Computed values

r²SCAN+rVV10 with HSE06 band edges gives a vacancy on the Br sublattice in Cs3Bi2Br9 perovskite (lattice site 6i, frac. coords [0.16, 0.84, 0.66]) an unpaired electron count at charge +1 of 0.00, an unpaired electron count at charge 0 of 1 and an unpaired electron count at charge -1 of 0.00. r²SCAN with HSE06 band edges predicts that substitutional N on the O site in BiSnSbO6 in No. 149 has an unpaired electron count at charge 0 of 1 and an unpaired electron count at charge -1 of 0.00.